DFT results

Crystal & Symmetry & System & Theory & Remark & Result \\
\hline
zircon-type holmium orthovanadate & - & holes & HSE & - & maximum power factor divided by relaxation time at 300 K 14 ×10¹⁰ W/(m K² s); maximum power factor divided by relaxation time at 600 K 41 ×10¹⁰ W/(m K² s); maximum power factor divided by relaxation time at 900 K 57 ×10¹⁰ W/(m K² s) \\
RbY2CuS4 & Cmcm & electrons & r²SCAN+SOC & - & maximum power factor divided by relaxation time at 300 K 5.6 ×10¹⁰ W/(m K² s); maximum power factor divided by relaxation time at 600 K 16 ×10¹⁰ W/(m K² s); maximum power factor divided by relaxation time at 900 K 25 ×10¹⁰ W/(m K² s) \\
orthorhombic TiNiSi & Pnma, No. 62 & holes & r²SCAN+SOC & The undoped crystal's own electrons and holes change the coefficient by 10 μV/K or more up to 10²¹ per cm³ at 300 K, up to 10²¹ at 600 K and up to 10²¹ at 900 K, and the second set's often at heavier doping and lower temperature too. Those values, of which some even have their sign reversed, hang on the overlap, and on giving electrons and holes the same relaxation time. HSE06 gives these bands no gap & maximum power factor divided by relaxation time at 300 K 7.1 ×10¹⁰ W/(m K² s); maximum power factor divided by relaxation time at 600 K 3.6 ×10¹⁰ W/(m K² s); maximum power factor divided by relaxation time at 900 K 0.23 ×10¹⁰ W/(m K² s) \\
orthorhombic ordered Sr$_{0.5}$Ca$_{1.5}$Si & Pmc2$_1$, No. 26 & holes & r²SCAN+SOC & The undoped crystal's own electrons and holes change the coefficient by 10 μV/K or more up to 10¹⁸ per cm³ at 600 K and up to 10¹⁹ at 900 K, and the second set's often at heavier doping and lower temperature too. Those values, of which some even have their sign reversed, hang on the gap, and on giving electrons and holes the same relaxation time. r2SCAN usually makes a gap too narrow. HSE06 gives these bands a gap of 0.81 eV & maximum power factor divided by relaxation time at 300 K 7.4 ×10¹⁰ W/(m K² s); maximum power factor divided by relaxation time at 600 K 18 ×10¹⁰ W/(m K² s); maximum power factor divided by relaxation time at 900 K 26 ×10¹⁰ W/(m K² s) \\
monoclinic SmTaO$_4$ (samarium tantalate) & P2/c, No. 13 & holes & r²SCAN+SOC & - & maximum power factor divided by relaxation time at 300 K 7.0 ×10¹⁰ W/(m K² s); maximum power factor divided by relaxation time at 600 K 21 ×10¹⁰ W/(m K² s); maximum power factor divided by relaxation time at 900 K 32 ×10¹⁰ W/(m K² s) \\
Ga2S3 & Imm2 & electrons & r²SCAN+SOC & - & maximum power factor divided by relaxation time at 300 K 7.4 ×10¹⁰ W/(m K² s); maximum power factor divided by relaxation time at 600 K 24 ×10¹⁰ W/(m K² s); maximum power factor divided by relaxation time at 900 K 46 ×10¹⁰ W/(m K² s) \\
Ba3Ga2O6 & I4/mmm & holes & HSE06+SOC & - & maximum power factor per unit relaxation time (PF/τ) for Seebeck magnitudes ≥ 100 μV/K at 300 K 10 ×10¹⁰ W/(m K² s) \\
rhombohedral CaMgS$_2$ & R$\bar{3}$m, No. 166 & holes & r²SCAN+SOC & - & maximum power factor divided by relaxation time at 300 K 9.8 ×10¹⁰ W/(m K² s); maximum power factor divided by relaxation time at 600 K 30 ×10¹⁰ W/(m K² s); maximum power factor divided by relaxation time at 900 K 51 ×10¹⁰ W/(m K² s) \\
Sb3SeS3 & P-1 & electrons & HSE06+SOC & - & maximum power factor divided by relaxation time at 300 K 0.017 ×10¹⁰ W/(m K² s); maximum power factor divided by relaxation time at 600 K 0.079 ×10¹⁰ W/(m K² s); maximum power factor divided by relaxation time at 900 K 0.25 ×10¹⁰ W/(m K² s) \\
α-silicon nitride & P31c, No. 159 & negative charge carriers (e⁻) & r²SCAN+SOC & - & maximum power factor divided by relaxation time at 300 K 7.3 ×10¹⁰ W/(m K² s); maximum power factor divided by relaxation time at 600 K 23 ×10¹⁰ W/(m K² s); maximum power factor divided by relaxation time at 900 K 40 ×10¹⁰ W/(m K² s) \\
rhombohedral PbMgF$_6$ & R$\bar{3}$, No. 148 & negative charge carriers (e⁻) & HSE06+SOC & - & maximum power factor divided by relaxation time at 300 K 3.7 ×10¹⁰ W/(m K² s); maximum power factor divided by relaxation time at 600 K 9.8 ×10¹⁰ W/(m K² s); maximum power factor divided by relaxation time at 900 K 17 ×10¹⁰ W/(m K² s) \\
Ba3Sn2O7 & I4/mmm & holes & r²SCAN+SOC & - & maximum power factor divided by relaxation time at 300 K 20 ×10¹⁰ W/(m K² s); maximum power factor divided by relaxation time at 600 K 28 ×10¹⁰ W/(m K² s); maximum power factor divided by relaxation time at 900 K 34 ×10¹⁰ W/(m K² s) \\
monoclinic CdSnAsP & Cc, No. 9 & negative charge carriers (e⁻) & HSE06+SOC & - & maximum power factor divided by relaxation time at 300 K 0.92 ×10¹⁰ W/(m K² s); maximum power factor divided by relaxation time at 600 K 2.5 ×10¹⁰ W/(m K² s); maximum power factor divided by relaxation time at 900 K 4.9 ×10¹⁰ W/(m K² s) \\
CuZn2InSe4 & I-42m & holes & r²SCAN+SOC & The undoped crystal's own electrons and holes change the coefficient by 10 μV/K or more up to 10¹⁸ per cm³ at 600 K and up to 10¹⁹ at 900 K, and the second set's often at heavier doping and lower temperature too. Those values, of which some even have their sign reversed, hang on the gap, and on giving electrons and holes the same relaxation time. r2SCAN usually makes a gap too narrow. HSE06 gives these bands a gap of 1.37 eV & maximum power factor per unit relaxation time (PF/τ) for Seebeck magnitudes ≥ 100 μV/K at 300 K 13 ×10¹⁰ W/(m K² s) \\
layered antiperovskite Li$_7$O$_2$Br$_3$ & I4/mmm, No. 139 & holes & HSE06+SOC & - & maximum power factor divided by relaxation time at 300 K 17 ×10¹⁰ W/(m K² s); maximum power factor divided by relaxation time at 600 K 38 ×10¹⁰ W/(m K² s); maximum power factor divided by relaxation time at 900 K 44 ×10¹⁰ W/(m K² s) \\
orthorhombic Na$_2$AuBi & Cmcm, No. 63 & holes & HSE06+SOC & - & maximum power factor divided by relaxation time at 300 K 23 ×10¹⁰ W/(m K² s); maximum power factor divided by relaxation time at 600 K 53 ×10¹⁰ W/(m K² s); maximum power factor divided by relaxation time at 900 K 79 ×10¹⁰ W/(m K² s) \\
Ba3ZnON2 & P4/mmm & electrons & r²SCAN+SOC & The undoped crystal's own electrons and holes change the coefficient by 10 μV/K or more up to 10¹⁸ per cm³ at 600 K and up to 10¹⁹ at 900 K, and the second set's often at heavier doping and lower temperature too. Those values hang on the gap, and on giving electrons and holes the same relaxation time. r2SCAN usually makes a gap too narrow. HSE06 gives these bands a gap of 1.21 eV & maximum power factor per unit relaxation time (PF/τ) for Seebeck magnitudes ≥ 100 μV/K at 600 K 24 ×10¹⁰ W/(m K² s) \\
tetragonal AgAuF$_4$ (silver tetrafluoroaurate) & I4/mcm, No. 140 & holes & HSE06+SOC & The holes are so heavy that they may hop rather than move in bands, which the calculation assumes & maximum power factor divided by relaxation time at 300 K 11 ×10¹⁰ W/(m K² s); maximum power factor divided by relaxation time at 600 K 13 ×10¹⁰ W/(m K² s); maximum power factor divided by relaxation time at 900 K 12 ×10¹⁰ W/(m K² s) \\
monoclinic BaGaTaO$_5$ & C2/c, No. 15 & negative charge carriers (e⁻) & HSE06+SOC & - & maximum power factor divided by relaxation time at 300 K 6.4 ×10¹⁰ W/(m K² s); maximum power factor divided by relaxation time at 600 K 17 ×10¹⁰ W/(m K² s); maximum power factor divided by relaxation time at 900 K 29 ×10¹⁰ W/(m K² s) \\
ZnIn2TeSe3 & P1 & holes & r²SCAN+SOC & - & maximum power factor divided by relaxation time at 300 K 5.6 ×10¹⁰ W/(m K² s); maximum power factor divided by relaxation time at 600 K 19 ×10¹⁰ W/(m K² s); maximum power factor divided by relaxation time at 900 K 34 ×10¹⁰ W/(m K² s) \\
monoclinic Li$_2$MgSiO$_4$ (lithium magnesium orthosilicate) & P2$_1$/c, No. 14 & negative charge carriers (e⁻) & r²SCAN+SOC & - & maximum power factor divided by relaxation time at 300 K 3.0 ×10¹⁰ W/(m K² s); maximum power factor divided by relaxation time at 600 K 8.3 ×10¹⁰ W/(m K² s); maximum power factor divided by relaxation time at 900 K 15 ×10¹⁰ W/(m K² s) \\
thortveitite-type calcium pyroarsenate & - & negative charge carriers (e⁻) & HSE06+SOC & - & maximum power factor divided by relaxation time at 300 K 3.0 ×10¹⁰ W/(m K² s); maximum power factor divided by relaxation time at 600 K 8.1 ×10¹⁰ W/(m K² s); maximum power factor divided by relaxation time at 900 K 14 ×10¹⁰ W/(m K² s) \\
monoclinic Pb$_3$Zr$_2$TiO$_9$ & Cm, No. 8 & negative charge carriers (e⁻) & HSE06+SOC & - & maximum power factor divided by relaxation time at 300 K 7.9 ×10¹⁰ W/(m K² s); maximum power factor divided by relaxation time at 600 K 21 ×10¹⁰ W/(m K² s); maximum power factor divided by relaxation time at 900 K 31 ×10¹⁰ W/(m K² s) \\
orthorhombic MoO$_3$ (molybdenum(VI) oxide) & Pna2$_1$, No. 33 & negative charge carriers (e⁻) & HSE06+SOC & - & maximum power factor divided by relaxation time at 300 K 20 ×10¹⁰ W/(m K² s); maximum power factor divided by relaxation time at 600 K 47 ×10¹⁰ W/(m K² s); maximum power factor divided by relaxation time at 900 K 71 ×10¹⁰ W/(m K² s) \\